KTaTeO6 (space group P-4m2), no spin / r2SCANh / ΔE_f -2.10 eV atom⁻¹
RbCo2As2 (space group I4/mmm) / DFT-r2SCAN / calculated density 5.81 g/cm^3 / energy relative to competing phases -50 meV atom⁻¹ / cohesive energy (E_coh) 3.55 eV atom⁻¹ / density of states at the Fermi level 0.36 per eV per atom
ThHfPt2 (space group Pmn2_1, No. 31), nonmagnetic calculation / DFT-r2SCAN / ΔE_f -1.23 eV atom⁻¹
NH3S2O6 (space group P1), no spin / r2SCAN+D4 / calculated density 2.20 g/cm^3
WReB (space group Fddd) / DFT-r2SCAN / magnetization M 0.00 μ_B/atom
Tl3CrO4 (space group Fmm2, No. 42) / r2SCAN+U / atomic volume 18.8 Å³/atom
BaNiO2 (space group I2_12_12_1, No. 24) / r2SCAN+U / calculated density 5.70 g/cm^3 / energy relative to competing phases 191 meV atom⁻¹
MgGa2O(BO3)2 (space group C2) / DFT-HSE06 / calculated electronic band gap 5.67 eV
Na2MnCoP2 (space group P4/nmm, No. 129) / DFT-r2SCAN / maximum local magnetic moment 3.64 μ_B / magnetization 0.00 T / magnitude of the spin polarization at the Fermi level 0.0 % / FM stabilisation energy against the most favourable competing order -271 meV per magnetic atom
K2SrWO5 (space group P4mm) / DFT-r2SCAN / magnetization M 0.00 μ_B/atom
Eu(OH)3 (space group P-1) / the free ion's multiplets / free-ion μ_eff of the f ion at 300 K 3.1 μ_B
Mn2NBr (space group R-3m, No. 166) / r2SCAN+rVV10 / ΔE_f -0.65 eV atom⁻¹
Fe5Be2P (space group I4/mcm) / DFT-r2SCAN / calculated density 6.51 g/cm^3 / energy relative to competing phases 11 meV atom⁻¹ / cohesive energy (E_coh) 4.50 eV atom⁻¹ / density of states at the Fermi level 0.36 per eV per atom
cubic antiperovskite lithium oxide bromide / DFT-PBE / calculated electronic band gap 4.40 eV
calcium thioaluminate (space group I-4, No. 82) / DFT-r2SCAN / atomic volume 23.1 Å³/atom
Ba6Mn2PdTe3O18 (space group Immm) / r2SCAN+U / atomic volume 14.0 Å³/atom